Calculated properties

Crystal & Case & Method & W 5d contribution to the hole orbital after ionisation without geometry relaxation [%] & O 2p contribution to the hole orbital after ionisation without geometry relaxation [%] & C 2p contribution to the hole orbital after ionisation without geometry relaxation [%] & rms radius of the hole orbital for vertical ionization [angstrom] \\
\hline
gaseous W(CO)5(SMe2) & name: pentacarbonyl(dimethyl sulfide)tungsten & ωB97M-V//ωB97X-D3(BJ) & 61 & 19 & 14 & 2.0 \\